Computed values

- CuIr15O36 (space group P2/m, monoclinic): r2SCAN meta-GGA theoretical energy band gap 0.0 eV